Computed values

[r2SCAN+rVV10//rev-vdW-DF2] TiF4_ads → TiF3_ads + F_ads on silicon-terminated TiSi2(111) with the C54 structure (remark: this method puts whole depositions too far uphill): ΔE of reaction with adsorbates at infinite separation = -0.20 eV
[optB88-vdW//r2SCAN+rVV10] clean W(110), reaction ethanedithiol → S* + C2H4* + S* + H* + H* (in which further bonds part too; ethanedithiol = 1,2-ethanedithiol), lateral cell area: 1.13 nm² (remark: not checked against measurements; other bonds change too): ΔE_rxn (separated reactants → adsorbed products, surface annealed) = -8.36 eV
[rev-vdW-DF2] elementary step SiHN(C(CH3)(NCH3))(CH3)* → SiH* + Me-amd* on the silicon-terminated (111) surface of NiSi2, Me-amd: N,N'-dimethylacetamidinate (remark: not checked against measurements): ΔE of reaction with adsorbates at infinite separation = 0.01 eV
[r2SCAN+rVV10] Si(001)-(2×1), bare except at the reaction site, reaction SiH2Cl* → SiHCl* + H* (decomposition of an adsorbed fragment; the group's H moves to a surface Si atom that is bonded to its site, and its Si atom bonds to a surface Si atom that is bonded to its site) at neighbouring atoms of two dimers in one row (Si-SiH2Cl and Si-Cl), 2.36 nm² slab cell (remark: not checked against measurements; a bare dimer is flat rather than buckled in some state): reaction energy (negative = exothermic) = -0.16 eV
[r2SCAN+rVV10] amorphous HfF4, ligand transfer F* + Hhfac → hfac* + HF, which hands hfac to a top Hf atom (originally bonded to 6 F), lateral cell area of 1.39 nm² (remark: not checked against measurements; one site of one small amorphous model; the product has a lower form): overall reaction energy, separated reactants to separated products = 0.51 eV, E_des(product) = 0.53 eV
[RPBE//rev-vdW-DF2] reaction Al(iPr-amd)* → Al* + iPr-amd* on Al-terminated θ-CuAl2(001), iPr-amd: N,N'-diisopropylacetamidinate (remark: this method puts whole depositions too far uphill): ΔE of reaction with adsorbates at infinite separation = -0.84 eV
[rev-vdW-DF2 on r2SCAN+rVV10 geometries] hydrogenated amorphous silicon carbonitride (a-SiCN:H, 21 at.% H, Si46N32C26H28 cell), reaction Si-N + H2O → Si-OH + H-N of one molecule with one Si-N bond, for one representative 1.79 Å Si–N bond, attacked Si coordinated by 4 N, leaving N by 3 Si, at 115° and 124° to the breaking bond (remark: the same calculation in r2SCAN+rVV10 missed its lab check on reaction energies; the glass is a bond-switching model; this glass's gap and easiest reactions may be those of defects): ΔE_rxn (vs. free molecule + empty glass, negative = favourable) = 1.52 eV
[r2SCAN+rVV10//rev-vdW-DF2] reaction Mo(N(CH3)2)4* + H* → Mo(N(CH3)2)3* + HN(CH3)2* on Mo(110) (remark: this method puts whole depositions too far uphill): ΔE of reaction with adsorbates at infinite separation = -0.75 eV